harmonic transition-state theory on optB88-vdW//rev-vdW-DF2 gives the reaction Ni(CH2CHCH2)(Cp)* → Ni(CH2CHCH)(Cp)* + H* on Si-terminated NiSi2(111) (remark: the same calculation in rev-vdW-DF2 missed its lab check on barriers) a log10 of the forward rate constant in s⁻¹ (200 °C) of -0.1, a log10 of the forward rate constant in s⁻¹ (300 °C) of 2.1, a log10 of the forward rate constant in s⁻¹ (400 °C) of 3.8, a log10 of the backward rate constant in s⁻¹ (300 °C, per site at unit coverages) of -2.2 and a log10 of the reaction probability per collision from the gas (300 °C) of -0.6.

transition-state theory on ωB97M-V//r²SCAN+rVV10 gives the reaction O-Zr(NMe2)3* → O-ZrH(NMe2)2* + MeN=CH2 (β-hydride elimination; following O-H* + Zr(NMe2)4 → O-Zr(NMe2)3* + HNMe2; the grafted Zr is bonded to one O and one OH of the surface) on α-cristobalite SiO₂(101) with single silanols (one OH per surface Si) at 4.9 per nm² (A = 1.63 nm² per surface cell) (remark: not checked against measurements; the products lie above the transition state) a log10 of the rate constant of crossing the barrier in s⁻¹ (100 °C) of -8.9, a log10 of the rate constant of crossing the barrier in s⁻¹ (200 °C) of -4.4, a log10 of the rate constant of crossing the barrier in s⁻¹ (300 °C) of -1.5 and a log10 of the rate constant of crossing the barrier in s⁻¹ (400 °C) of 0.6.

HSE06 hybrid DFT gives a substitutional Mg impurity at the Hf site in monoclinic HfO₂ in P2₁/c, no. 14 (net spin moment: 1 μB for charge -1, 0 μB for charge -2) (remark: one charge is never the lowest (negative U); such barriers missed their lab check, and real ones can be far lower) a classical capture barrier from the configuration-coordinate curves (electron capture at charge -1) of 2.12 eV.

a collision-limit estimate on r²SCAN-D4//PBE0-D3(BJ) predicts that the gas-phase reaction MoEt6 → MoEt5 + Et (remark: not checked against measurements; at the collision or kT/h limit) has a log10 of an upper bound on the high-pressure rate constant in s⁻¹ (200 °C) of 13.0 and a log10 of an upper bound on the high-pressure rate constant in s⁻¹ (300 °C) of 13.1.